Q: What does r2SCAN give for a •N≡Ga3 dangling bond with an added F, near the interface of SiO₂ on polar-face GaN (1.1 Å deep in GaN, interface 2, N-face (0001̄) GaN/SiO₂) (remark: one site in one model; a lower structure may be missing; the passivant doesn't stay bonded at the defect; the defect moves or rebonds away from this site; the same calculation in HSE06 missed its lab check)?
A: The trap energy ET − EV for the 0/-2 transition, with respect to the GaN valence band is 1.69 eV.